Simulation summary

The initial uptake of isopropoxodimethylaluminium with no inhibitor on bare Cu(111) versus amorphous HfO2 with 6.7 OH per nm² (precursor at 10 Pa) was studied in transition-state theory on optB88-vdW//r²SCAN+rVV10 (no better than guessing on published processes) (remark: r2SCAN+rVV10 missed its lab check on sticking probabilities; first steps on ideal surfaces, not a film's selectivity; one patch of a glass that a learned potential made; this approach missed its lab check on selectivity; uptake on Cu(111) may be too high; uptake on HfO2 may be too high), where its lg of the substrate-to-substrate uptake rate ratio, Cu(111) divided by HfO2, T = 150 °C equals -0.1 and its lg of the substrate-to-substrate uptake rate ratio, Cu(111) divided by HfO2, T = 250 °C equals -0.6.